formula; space group; system; theory; remark; work function φ [eV]
Au4Y2Mg3; P-3m1; (10-10) slab, 12.3 Å thick layer; r2SCAN+D3(BJ); doubtful: the cell's symmetry or starting geometry may have kept it from a lower structure; 3.24